First-principles data

nickel (Fm-3m, #225) (in shear on (111) along [1-10], other stresses relaxed) was studied in GGA-PBEsol, where its Ni–Ni distance for the most elongated Ni–Ni neighbor pair under 14% shear strain equals 2.629 Å, its Ni–Ni distance for the most elongated Ni–Ni neighbor pair under 15.8% shear strain equals 2.658 Å and its Ni–Ni distance for the most elongated Ni–Ni neighbor pair under 17.5% shear strain equals 2.688 Å.